First-principles data

Task: estimate the r2SCAN+SOC result for ScCu5 intermetallic (F-43m) (remark: doubtful: it includes the strain energy of another functional's geometry).
Answer: enthalpy of formation -0.16 eV/atom

Q: What does r2SCAN give for RbScSe2 (rubidium scandium selenide) (R-3m)?
A: The enthalpy of formation is -1.87 eV/atom.

Q: What does HSE06 give for Ag4Cd intermetallic (Immm)?
A: The enthalpy of formation is -0.04 eV/atom.

Q: What does LDA give for Ti3S5Te (P31m)?
A: The enthalpy of formation is -1.34 eV/atom.

Task: estimate the PBEsol result for W4NiGaC2 (tungsten nickel gallium carbide) (P-6m2).
Answer: enthalpy of formation 0.09 eV/atom

Q: What does LDA give for MgZnSn2O6 (magnesium zinc tin oxide) (R3) (remark: doubtful: it includes the strain energy of another functional's geometry)?
A: The enthalpy of formation is -2.18 eV/atom.

Task: estimate the r2SCAN result for BaSrTiSe4 (barium strontium titanium selenide) (P21/m).
Answer: enthalpy of formation -1.93 eV/atom

Task: estimate the rSCAN result for YFe2Ga2C (P4/mmm) (remark: doubtful: it includes the strain energy of another functional's geometry).
Answer: enthalpy of formation -0.26 eV/atom

Q: What does r2SCAN+rVV10 give for TiRhAl (P63/mmc)?
A: The enthalpy of formation is -0.82 eV/atom.

Task: estimate the r2SCAN+D3(BJ)-ATM result for barium hexafluorostannate (R-3m).
Answer: enthalpy of formation -3.39 eV/atom

Task: estimate the r2SCAN+rVV10 result for Sn3HgPb2S6 (tin mercury lead sulfide) (P-31m).
Answer: enthalpy of formation -0.44 eV/atom

Q: What does rVV10 give for SnIn2Te4 (tin indium telluride) (R-3m)?
A: The enthalpy of formation is -0.25 eV/atom.